Calculations on Pd2Au3Sn2 (C2/m) with PET-OMat-S (machine-learned potential) yield a lowest Γ-point phonon frequency excluding acoustic modes (imaginary reported as negative) of 23.80 cm⁻¹.